Simulation summary

Cr segregant at the Ti-terminated Rh(111)/TiN(111) coincidence interface, most stable site, one solute atom per 1.00 nm², matched at 16:13 surface cells, rotated by 13.9°, TiN strained by -0.4% and -0.4% / DFT-r2SCAN (remark: an idealized interface, with no sites tried inside the TiN) / closest Cr-Rh separation at the solute atom 2.64 Å / Cr solute charge from Bader analysis 1.01 e / local magnetic moment of the Cr solute from Hirshfeld analysis 2.64 Bohr magnetons / atomic volume of the Cr solute (Voronoi) 13.7 Å3